## C28H22O2S4 in P2_1/c, #14, at 3 GPa
SCC-DFTB+LJ (tight binding) results
computed direct band gap: 1.387 eV

## TlInF2 in Amm2, #38
optB88-vdW results
E_f: -1.9 eV/atom